cobalt nickel silicide CoNiSi4 [R-3m], (11-20) face, 5.7 Å thick by PBEsol -> surface formation energy 1.8 J m⁻²
MnFe2Ni intermetallic [Pmmm], (110) face, 4.1 Å thick by PBE -> surface formation energy 2.4 J m⁻²
mercury cadmium selenide HgCdSe2 [P3m1], (11-20) face, 8.8 Å thick by PBE+D4 (remark: doubtful: it includes the strain energy of another functional's geometry) -> surface formation energy 0.3 J m⁻²
osbornite (TiN), (110) face, 17.8 Å thick by MEAM (force field) -> surface formation energy 2.5 J m⁻²